Calculated properties

Compound & Space group & Theory & Remark & Mixing enthalpy with respect to P-3m1 TiTe2 and P-3m1 HfTe2 [meV/atom] \\
\hline
trigonal Ti2HfTe6 & P-31m & DFT (LDA) & doubtful: it includes the strain energy of another functional's geometry & 9.704 \\